| formula | space group | system | functional | remark | highest spin magnetic moment among all atomic sites [Bohr magnetons] |
|---|---|---|---|---|---|
| LiVF3 | R-3 | -1.5% biaxial strain in the (0001) plane | WC | - | 2.164 |
| SrV4Au3O12 | P-1 | - | PBE+U | - | 1.840 |
| tetragonal Sr2RuPbO6 | I4/m | - | PBE | - | 1.335 |
| monoclinic CrBr2 (chromium(II) bromide) | C2/m | at 3 GPa | HSE06 | not the ground state | 3.568 |